Simulation summary

| Compound | Symmetry | System | Method | DOS near EF (about ±0.4 eV) [states/eV per atom] |
|---|---|---|---|---|
| RhPtO₄ | Cmmm, orthorhombic | neutral Rh antisite on the Pt site, 24-atom cell | LDA | 0.586 |